Simulation summary

DFT (r2SCAN) predicts that Ag9 Al2 In1 in No. 123 has a reflectance (450 nm) of 67 %, a reflectance (550 nm) of 80 %, a reflectance (633 nm) of 81 % and a reflectance (650 nm) of 80 %.
DFT (r2SCAN) gives Sc6TeSe2S3 in C2/m an absorption of a small sphere in water (400 to 700 nm) of 30 μm²/μm³ and an absorption of a small sphere in water (700 to 1350 nm) of 9.1 μm²/μm³.
DFT (r2SCAN) predicts that ZrIrP in Pnma has a mean Bader charge (Zr) of 1.68 e, a mean Bader charge (Ir) of -0.86 e and a mean Bader charge (P) of -0.82 e.
DFT (r2SCAN) gives MnP-type PdSn a unscreened plasma energy of free electrons of 5.25 eV, a least unscreened plasma energy over polarisations of 4.76 eV, a lowest plasmon of 15.07 eV, a plasmonic quality −ε1/ε2 at 633 nm of 0.21, a sunlight absorbed by an opaque piece of 38 % and a daylight through a 10 nm film of 20 %.
DFT (r2SCAN) predicts that Cr1 S6 Tl2 Zr2 in No. 12 has a formation energy of -1.29 eV/atom.
r2SCAN+rVV10 predicts that Bi2 Ir1 Mg6 in No. 71 has an interband ε2 (3 eV) of 15 and an interband ε2 (5 eV) of 6.4.
DFT (r2SCAN) predicts that Hf1 Pd2 Zn3 in No. 99 has a magnetisation of 0.060 T and a spin polarisation at Fermi level of 0.0 %.
DFT (r2SCAN) gives FrK2PtO2 in Pnnm a mean Bader basin volume (Fr) of 40.4 Å³, a mean Bader basin volume (K) of 20.4 Å³, a mean Bader basin volume (Pt) of 34.0 Å³ and a mean Bader basin volume (O) of 17.6 Å³.